First-principles data

Calculations on B replacing P (B$_\text{P}$) in cubic indium(III) phosphide in F-43m with HSE06 hybrid DFT yield a shortest B–In bond length, q = 0 of 2.26 Å, a B off-site displacement, q = 0 of 0.09 Å, a shortest B–In bond length, q = -1 of 2.26 Å, a B off-site displacement, q = -1 of 0.04 Å, a shortest B–In bond length, q = -2 of 2.24 Å and a B off-site displacement, q = -2 of 0.03 Å.

Calculations on B replacing Se (B$_\text{Se}$) in rhombohedral indium monoselenide (Wyckoff 3a site, 3-fold coordinated by In, mean neighbour distance 2.65 Å) with r²SCAN+rVV10 yield a shortest B–In bond length, q = 0 of 2.25 Å, a B off-site displacement, q = 0 of 1.57 Å, a shortest B–In bond length, q = -1 of 2.22 Å and a B off-site displacement, q = -1 of 1.47 Å.